Simulation summary

When a Se vacancy in stannite CuInSe4Zn2 is calculated with HSE06, the transition level above valence band (+2/0) is 0.52 eV and the transition level below conduction band (+2/0) is 0.91 eV. We ran r2SCAN on tetragonal Nb6VCr intermetallic (#139) and found that its Curie temperature is 134 K, its mean field temperature is 174 K, its Curie Weiss temperature is 71 K and its magnon bandwidth is 118 meV. We ran r2SCAN on trigonal Hf3IrZn2 intermetallic (#164) and found that its field gradient Vzz (Ir) is 5.16 ×10²¹ V/m², its field gradient's asymmetry (Ir) is 0.00, its quadrupole coupling size (Ir) is 102 MHz and its highest NQR line (Ir) is 50.9 MHz. When the 197Au Mössbauer spectrum of Ti4AuZnN2 (P-6m2) is calculated with r2SCAN, the quadrupole splitting (Au) is -4.10 mm/s, the field gradient Vzz (Au) is -38.6 ×10²¹ V/m² and the field gradient's asymmetry (Au) is 0.00. When orthorhombic FePd3 intermetallic (#44) is calculated with r²SCAN + SOC, the orbital moments (spins along a, Fe) is 0.057 μB and the orbital moments (spins along b, Fe) is 0.063 μB. When the 193Ir Mössbauer effect in orthorhombic Cr2IrPt intermetallic (#25) is calculated with r2SCAN, the quadrupole splitting (Ir) is -1.45 mm/s, the field gradient Vzz (Ir) is -9.04 ×10²¹ V/m² and the field gradient's asymmetry (Ir) is 0.52. When orthorhombic barium yttrium silver sulfide BaYAgS3 (#63) is calculated with r²SCAN + SOC, the undoped Seebeck coefficient (900 K) is -338 μV/K. When tetragonal VCo2Zn intermetallic (#123) is calculated with r²SCAN + SOC, the magnetic anisotropy constant is -0.21 MJ/m³ and the magnetic anisotropy energy is -0.031 meV per magnetic atom.